{"formula": "SrMg3Ag2", "sg": "P6/mmm, No. 191", "xc": "PET-OMat-S (machine-learned potential)", "V/N [A^3/atom]": 24.7}